We ran r2SCAN+rVV10 on Rb2USb2Se6 (space group C2/m, #12) and found that its electron effective mass is 30.00 mₑ.
When Be(NH3)4Cl2 (space group Pna21, #33) is calculated with r2SCAN+rVV10, the electron effective mass is 0.46 mₑ.